Calculated properties

Calculations on a ruthenium-on-scandium substitution in thortveitite (scandium disilicate) in C2/m (1 out of 8) with GGA-PBEsol yield a calculated gap between filled and empty levels of 0.064 eV.

Calculations on a sulfur-on-chlorine substitution in In₂Ba₃O₅Cl₂ in I4/mmm (1 out of 4) with DD-RSH-CAM yield a calculated gap between filled and empty levels of 0.000 eV, a net spin moment of the cell of 1 μB and a largest spin moment on one atom of 0.393 μB.

Calculations on a neutral hydrogen interstitial defect in Hg₅CdSTe₅ in Cm (36-atom supercell) with r²SCAN yield a calculated gap between filled and empty levels of 0.000 eV.

With r²SCAN+SOC, we obtain for a gallium-on-zinc substitution in Ir₂ZnTe₄ in I4₁/amd (1 out of 4) a calculated gap between filled and empty levels of 0.000 eV.

Calculations on Nb₆Mg₃O₁₁ in P3̄m1 with PBEsol+U yield a calculated gap between filled and empty levels of 0.149 eV.

With r²SCAN, we obtain for P substituting for N (site 4 of 4) in In5GaN6 in R3 (1 in 12) a calculated gap between filled and empty levels of 0.000 eV.

Calculations on a zirconium-on-hafnium substitution (site 1 of 3) in Zn₄RuHf₅ in P4/mmm (1 out of 20) with r²SCAN yield a calculated gap between filled and empty levels of 0.000 eV.

With GGA-PBEsol, we obtain for a silver-on-cadmium substitution in Cd₂OSe in I4̄2d (1 out of 16) a calculated gap between filled and empty levels of 0.000 eV.

With GGA-PBEsol, we obtain for C substituting for O in Ba2BiTaO6 in R-3 (1 in 18) a calculated gap between filled and empty levels of 0.220 eV.

With GGA-PBEsol, we obtain for a neutral molybdenum self-interstitial in MoW₃S₂Se₆ in P6̄m2 (36-atom supercell) a calculated gap between filled and empty levels of 0.000 eV.

With GGA-PBEsol, we obtain for In7P4Sb3 in P1 a calculated gap between filled and empty levels of 0.000 eV.

Calculations on a neutral Te interstitial in Ge8SSe6Te in P1 (32-atom cell) with optB88-vdW yield a calculated gap between filled and empty levels of 0.000 eV.